Calculations on trichloro(cyclopentadienyl)hafnium adsorbed on OH-terminated a-WO<sub>3</sub> (4.1 OH/nm²) as a model for tungsten native oxide (at a gas pressure of 10 Pa, in a 1.46 nm² simulation cell) with transition-state theory on rev-vdW-DF2//r²SCAN+rVV10 (remark: not checked against measurements; one patch of a glass that a learned potential made) yield a log10 of the equilibrium fractional coverage by the intact molecule, ignoring reactions (250 °C) of -5.5.

With transition-state theory on optB88-vdW//r²SCAN+rVV10, we obtain for MoCl5 adsorbed on a full inhibitor layer of C6H6 (bound by C6H6 → C6H5* + ½ H2; 2.7 per nm²) on bare W(110) surface (at a gas pressure of 10 Pa, in a 1.48 nm² simulation cell) (remark: not checked against measurements; each molecule is taken to wait as the bound ion; it binds more strongly between the inhibitors; the adsorbed precursor is ionized, so this holds only at about one per cell; with estimated vibrations) a log10 of the equilibrium fractional coverage by the intact molecule, ignoring reactions (400 °C) of -1.2.

Calculations on bis(ethylcyclopentadienyl)ruthenium adsorbed on a full inhibitor layer of bis(dimethylamino)dimethylsilane (bound by SiMe2(NMe2)2 + H* → SiC4H12N* + C2H7N; 3.1 per nm²) on amorphous Ta2O5 with 4.7 OH per nm² (1.27 nm² cell, gas at 10 Pa) with transition-state theory on optB88-vdW//r²SCAN+rVV10 (remark: not checked against measurements; one patch of a glass that a learned potential made; the slab has a lower form; with estimated vibrations) yield a log10 of the equilibrium fractional coverage by the intact molecule, ignoring reactions (250 °C) of -7.4.

Calculations on (dimethylamino)trimethylsilane adsorbed on α-cristobalite SiO<sub>2</sub>(101) slab terminated by single silanols at a coverage of 4.9 nm⁻² (at a gas pressure of 10 Pa, in a 1.63 nm² simulation cell) with transition-state theory on ωB97M-V//r²SCAN+rVV10 (remark: not checked against measurements) yield a log10 of the equilibrium fractional coverage by the intact molecule, ignoring reactions (250 °C) of -5.2.

With transition-state theory on HSE06-D3(BJ)//r²SCAN+rVV10, we obtain for H2O adsorbed on a full inhibitor layer of hexamethyldisilazane (bound by SiMe3(NHSiMe3) + H* → SiC3H9* + SiC3H11N; 2.5 per nm²) on a-HfO<sub>2</sub> with an OH site density of 6.7 sites/nm² (at a gas pressure of 10 Pa, in a 1.19 nm² simulation cell) (remark: r2SCAN+rVV10 missed its lab check on layers' densities and losses; one patch of a glass that a learned potential made) a log10 of the equilibrium fractional coverage by the intact molecule, ignoring reactions (250 °C) of -4.3.

With transition-state theory on HSE06-D3(BJ)//r²SCAN+rVV10, we obtain for MoF6 adsorbed on a full inhibitor layer of ethanol (bound by EtOH + OH* → C2H5O* + H2O; 5.4 per nm²), less one molecule per cell, on amorphous Al2O3 with 7.2 OH per nm² (1.11 nm² cell, gas at 10 Pa) (remark: not checked against measurements; one patch of a glass that a learned potential made; the slab has a lower form; with estimated vibrations) a log10 of the equilibrium fractional coverage by the intact molecule, ignoring reactions (400 °C) of -10.3.

With transition-state theory on optB88-vdW//r²SCAN+rVV10, we obtain for tetrakis(dimethylamido)hafnium adsorbed on a full inhibitor layer of trichloro(propyl)silane (bound by Si(nPr)Cl3 → SiC3H7Cl2* + Cl*; 2.0 per nm²) on bare Cu(111) (1.48 nm² cell, gas at 10 Pa) (remark: not checked against measurements; with estimated vibrations) a log10 of the equilibrium fractional coverage by the intact molecule, ignoring reactions (250 °C) of -7.2.

With transition-state theory on optB88-vdW//r²SCAN+rVV10, we obtain for tricarbonyl(1,3-cyclohexadiene)ruthenium adsorbed on a full inhibitor layer of butanethiol (bound by BuSH → C4H9S* + ½ H2; 5.7 per nm²) on bare Ru(0001) surface (at a gas pressure of 10 Pa, in a 1.57 nm² simulation cell) (remark: not checked against measurements; with estimated vibrations) a log10 of the equilibrium fractional coverage by the intact molecule, ignoring reactions (250 °C) of -9.1.

With transition-state theory on r²SCAN+rVV10, we obtain for MoCl5 adsorbed on a full inhibitor layer of butylphosphonic acid (bound by BuPO3H2 + OH* → PC4H10O3* + H2O; 5.6 per nm²) on Cu<sub>2</sub>O(100) surface bearing 5.6 bridging OH groups per nm², representing the native oxide of copper (at a gas pressure of 10 Pa, in a 1.43 nm² simulation cell) (remark: not checked against measurements; the adsorbed precursor is ionized, so this holds only at about one per cell; with estimated vibrations) a log10 of the equilibrium fractional coverage by the intact molecule, ignoring reactions (400 °C) of -7.2.

With transition-state theory on r²SCAN+rVV10, we obtain for MoCl5 adsorbed on a full inhibitor layer of methanethiol (bound by MeSH → CH3S* + ½ H2; 7.8 per nm²), less one molecule per cell, on bare Mo(110) surface (at a gas pressure of 10 Pa, in a 1.54 nm² simulation cell) (remark: not checked against measurements; each molecule is taken to wait as the bound ion; the adsorbed precursor is ionized, so this holds only at about one per cell; with estimated vibrations) a log10 of the equilibrium fractional coverage by the intact molecule, ignoring reactions (400 °C) of 0.0.

Calculations on tetrakis(dimethylamido)hafnium adsorbed on a full inhibitor layer of trimethoxy(propyl)silane (bound by Si(nPr)(OMe)3 → SiC5H13O2* + CH3O*; 1.7 per nm²), less one molecule per cell, on TiN (100), bare (at a gas pressure of 10 Pa, in a 1.78 nm² simulation cell) with transition-state theory on rev-vdW-DF2//r²SCAN+rVV10 (remark: not checked against measurements; its electronic state is in doubt; with estimated vibrations) yield a log10 of the equilibrium fractional coverage by the intact molecule, ignoring reactions (250 °C) of -7.5.

Calculations on trimethoxy(propyl)silane adsorbed on clean C54-TiSi<sub>2</sub>(001) (at a gas pressure of 10 Pa, in a 1.57 nm² simulation cell) with transition-state theory on r²SCAN+rVV10 (remark: not checked against measurements; a lower, reacted state exists; includes a rearrangement of the surface; the slab has a lower form) yield a log10 of the equilibrium fractional coverage by the intact molecule, ignoring reactions (250 °C) of 0.0.

Calculations on bis(cyclopentadienyl)ruthenium adsorbed on AlN(0001), with NH2 on three in four of the top Al atoms and NH3 on the rest (1.00 nm² cell, gas at 10 Pa) with transition-state theory on optB88-vdW//r²SCAN+rVV10 (remark: not checked against measurements; the polar slab has an unscreened field) yield a log10 of the equilibrium fractional coverage by the intact molecule, ignoring reactions (250 °C) of -6.9.

With transition-state theory on r²SCAN+rVV10, we obtain for bis(tert-butylimido)bis(dimethylamido)molybdenum adsorbed on a full inhibitor layer of acetylacetone (enol) (bound by Hacac + NH2* → C5H7O2* + NH3; 3.4 per nm²), less one molecule per cell, on amorphous Si<sub>3</sub>N<sub>4</sub> film surface with NH<sub>2</sub> and NH site densities of 4.3 and 4.3 nm⁻², respectively (at a gas pressure of 10 Pa, in a 1.16 nm² simulation cell) (remark: not checked against measurements; crowded by its periodic images; one patch of a glass that a learned potential made; the slab has a lower form; with estimated vibrations) a log10 of the equilibrium fractional coverage by the intact molecule, ignoring reactions (250 °C) of -8.1.

With transition-state theory on rev-vdW-DF2//r²SCAN+rVV10, we obtain for bis(ethylcyclopentadienyl)ruthenium adsorbed on a full inhibitor layer of (dimethylamino)trimethylsilane (bound by SiMe3(NMe2) + H* → SiC3H9* + C2H7N; 3.4 per nm²), less one molecule per cell, on a-InGaZnO<sub>4</sub> with an OH site density of 6.9 sites/nm² (at a gas pressure of 10 Pa, in a 1.16 nm² simulation cell) (remark: not checked against measurements; one patch of a glass that a learned potential made; the slab has a lower form; with estimated vibrations) a log10 of the equilibrium fractional coverage by the intact molecule, ignoring reactions (250 °C) of -8.6.

Calculations on MoO2Cl2 adsorbed on a full inhibitor layer of (dimethylamino)trimethylsilane (bound by SiMe3(NMe2) + H* → SiC3H9* + C2H7N; 3.4 per nm²) on a-TiO<sub>2</sub> with an OH site density of 4.1 sites/nm² (at a gas pressure of 10 Pa, in a 1.46 nm² simulation cell) with transition-state theory on r²SCAN+rVV10 (remark: not checked against measurements; one patch of a glass that a learned potential made; with estimated vibrations) yield a log10 of the equilibrium fractional coverage by the intact molecule, ignoring reactions (400 °C) of -9.9.